Computed values

[LDA] Pb2S3SeZn2 [P3m1, #156], on the lattice of Cd2Zn2S3Se: electron effective mass = 0.47 electron masses